DFT results

* hexafluorobutadiene adsorbed on fluorinated rutile SnO2(110), with 4.7 terminal F and 4.7 bridging F per nm², coverage 0.78 per nm², intact: r2SCAN+rVV10 (remark: the gap nearly closes, so it's sensitive to the cell and method) d_min(C_ads···F_surf), nonbonded 2.56 Å, largest Δd(C-C) on adsorption 0.032 Å, largest change in carbon-fluorine bond length on adsorption -0.023 Å